DFT results

1. ZrNi3P2 in C2/m: DFT-r2SCAN shear elastic modulus 86 GPa, elastic modulus 225 GPa
2. La2MgSb2 in I4/mmm: DFT-r2SCAN shear elastic modulus 31 GPa, elastic modulus 77 GPa